First-principles data

Compound & Space group & Case & Functional & Result \\
\hline
TiFePd6 & P4/mmm & (112) surface, slab: large & RPBE & E$_{ad}$ of O using RPBE -0.43 eV \\
BaAl2Si2 & P-3m1 & (10-11) surface & RPBE & E$_{ad}$ of O using RPBE -0.931 eV \\
ZrNb3C4 & R-3m & (01-18) surface & RPBE & E$_{ad}$ of O using RPBE 0.019 eV \\
Cu$_8$Si(301) surface & I4/mmm & - & RPBE & E$_{ad}$ of O using RPBE 0.18 eV \\
ScNi$_6$Ge$_4$(20-21) surface & P-6m2 & - & RPBE & E$_{ad}$ of O using RPBE -0.82 eV; RPBE E$_{ad}$(CO) -1.66 eV; ΔE(*O) − ΔE(*CO) (GGA-RPBE) 0.85 eV \\
Ni$_6$O$_7$(-121) surface & P-1 & - & RPBE & E$_{ad}$ of O using RPBE 2.00 eV \\
PdBi(10-10) surface & P6$_3$/mmc & slab: large & RPBE & E$_{ad}$ of O using RPBE 1.60 eV \\
Co$_{20}$Al$_3$B$_6$(111) surface & Fm-3m & - & RPBE & E$_{ad}$ of O using RPBE -0.684 eV \\
Ti$_4$GeSi$_7$(010) surface & P-1 & - & RPBE & E$_{ad}$ of O using RPBE -0.525 eV \\
Y$_4$Fe$_3$Al$_{16}$(001) surface & P4/mmm & - & RPBE & E$_{ad}$ of O using RPBE -2.03 eV; RPBE E$_{ad}$(NH$_2$) -0.93 eV; ΔE(*O) − ΔE(*NH$_2$) (GGA-RPBE) -1.10 eV \\
C14 Laves phase TiFe$_2$(10-10) surface & P6$_3$/mmc & - & RPBE & E$_{ad}$ of O using RPBE -2.581 eV \\
Ti$_2$C(100) surface & Fd-3m & - & RPBE & E$_{ad}$ of O using RPBE -3.34 eV \\